First-principles data

Task: estimate the r2SCAN+rVV10 result for the band of the twist of CH2 bonded to two C (one mode per cell) at the reacting site after the step O-H* + O-Si(nPr)Cl2* → (O)2Si(nPr)Cl* + HCl (earlier: Si(nPr)Cl3 binds at O-H and loses Cl as HCl) on amorphous SiO2 with 4.1 OH per nm² (1.5 nm² cell) (remark: one small patch, and a learned potential made the glass; the product may have lower forms).
Answer: relative weight of the specified vibration in the band 72 %

Task: estimate the r2SCAN+rVV10 result for the band of the rock of CH3 bonded to N (mixed with the Hf-N stretch of N bonded to two C and Hf; skeletal bend at N bonded to two C and two Ru; the 4th highest in wavenumber of 4 such; 2 modes per cell) at the reacting site after the step Hf(NMe2)4 → Hf(NMe2)3* + NMe2* on bare Ru(0001) (1.0 nm² cell) (remark: the product may have lower forms).
Answer: relative weight of the specified vibration in the band 26 %

Task: estimate the r2SCAN+rVV10 result for the band of the skeletal bend at CH bonded to two C and Ir (mixed with the C-C stretch of CH3 bonded to C; the lower in wavenumber of 2 such; one mode per cell) at the reacting site after the step Pt(MeCp)Me3 → Pt(MeCp)Me2* + Me* on pristine Ir(111) (1.0 nm² per periodic cell) (remark: other bonds also changed, which the equation doesn't show; the product may have lower forms).
Answer: relative weight of the specified vibration in the band 39 %

Q: What does r2SCAN+rVV10 give for the band of the rock of CH3 bonded to C (mixed with the C-C stretch of CH3 bonded to C; the lower in wavenumber of 2 such; one mode per cell) at the reacting site after the step EtSH → SEt* + H* (EtSH dissociates at a bond to H) on pristine Mo(110) (1.1 nm² per periodic cell) (remark: the product may have lower forms)?
A: The relative weight of the specified vibration in the band is 47 %.

Task: estimate the r2SCAN+rVV10 result for the band of the Al-O stretch of O bonded to Al and Hf (one mode per cell) at the reacting site after the step HfCl3* → HfCl2* + Cl* (earlier: HfCl4 dissociates at its bond to Cl) on adsorbate-free α-Al₂O₃(0001) (1.4 nm² per periodic cell) (remark: other bonds also changed, which the equation doesn't show; the product may have lower forms; less sure, as it couples to atoms that were held).
Answer: relative weight of the specified vibration in the band 62 %

Q: What does r2SCAN+rVV10 give for the band of the twist of NH2 bonded to Hf and Si (mixed with the wag of NH2 bonded to Hf and Si; one mode per cell) at the reacting site after the step N-H* + HfI4 → N-HfI3* + HI on (0001) surface of β-Si₃N₄ bearing 6.0 NH₂ and 6.0 NH per square nanometer (1.5 nm² per periodic cell) (remark: the product may have lower forms)?
A: The relative weight of the specified vibration in the band is 61 %.

Task: estimate the r2SCAN+rVV10 result for the band of the bend of OH bonded to Hf and In (the lower in wavenumber of 2 such; one mode per cell) at the reacting site after the step O-HfCl3* + H2O → O-HfCl2(OH)* + HCl (earlier: HfCl4 binds at O-H and loses Cl as HCl) on InGaZnO₄ (amorphous, surface OH: 6.9 nm⁻²) (1.2 nm² per periodic cell) (remark: one small patch, and a learned potential made the glass; other bonds also changed, which the equation doesn't show; the product may have lower forms; less sure, as it couples to atoms that were held).
Answer: relative weight of the specified vibration in the band 44 %

Task: estimate the r2SCAN+rVV10 result for the band of the in-plane vibration of H bonded to three Rh (mixed with the up-and-down vibration of H bonded to three Rh; the higher in wavenumber of 2 such; one mode per cell) at the reacting site after the step SiH2Cl* → SiH2* + Cl* (earlier: SiH2Cl2 dissociates at its bond to Cl) on pristine Rh(111) (1.0 nm² per periodic cell) (remark: the product may have lower forms).
Answer: relative weight of the specified vibration in the band 74 %